First-principles data

DFT-PBE gives ordered Hf0.375Ti0.625Si (No. 6) (+1.5% (001) biaxial strain, out-of-plane dimension fixed) an average nearest-neighbor distance ⟨d_NN⟩ of 2.544 Å, a shortest Ti–neighbor distance in the first coordination shell of 2.562 Å and a d_max from Ti to its first coordination shell of 2.837 Å.

DFT-r2SCAN gives merenskyite (PdTe2) (P = 3 GPa) (remark: without LO-TO splitting) a highest-frequency Γ mode without LO–TO splitting of 186 1/cm.